First-principles data

When a full inhibitor layer of acetone (bound by acetone → C3H5O* + ½ H2) on Cu (111), bare (A = 1.48 nm², θ = 4.7 molecules nm⁻²) is calculated with r2SCAN+rVV10 (remark: the full layer is unfavourable at 200 °C and 100 Pa), the mean d_C-Cu at the adsorbate-surface interface is 2.21 Å, the mean d_O-Cu at the adsorbate-surface interface is 2.08 Å, the mean net Bader charge of the largest adsorbed fragment per molecule is -0.52 e and the Δμ per cell vs. the uninhibited surface (positive for positive end outward) is 1.45 e Å.